Simulation summary

Formula; Symmetry; Method; E_coh [eV/atom]; lab value
fluorite-type cobalt disilicide; -; r²SCAN+rVV10; 5.29; cohesive energy = 341.1 kcal/mol (latent heat of sublimation)
trigonal CsO12Se2Ta3; P-3m1, no. 164; r²SCAN+rVV10; 5.99; -
pyrite-type osmium diselenide; -; r²SCAN+rVV10; 4.95; cohesive energy = 4.42 eV per atom (heats of formation)
BiMn2O5; Pbam; DFT (r2SCAN); 4.72; -
monoclinic iron thiophosphate; C2/m, no. 12; DFT (r2SCAN); 3.80; -
monoclinic AsSe2Tl; P2_1/c, no. 14; r²SCAN+rVV10; 2.99; -
tetragonal Cs2PdSe8; I4_1/acd, no. 142; r²SCAN+rVV10; 3.09; -
bcc Fe; Im-3m; r²SCAN+rVV10; 4.92; cohesive energy = 4.28 eV per atom (bcc, extrapolated to 0 K)
rock-salt ytterbium monophosphide; -; DFT (r2SCAN); 4.17; -
monoclinic CdCsInTe3; C2/c, no. 15; DFT (r2SCAN); 2.65; -
B20 RuGe; P213; DFT (r2SCAN); 5.35; -
TlAgTe2; I-4m2; DFT (r2SCAN); 2.42; -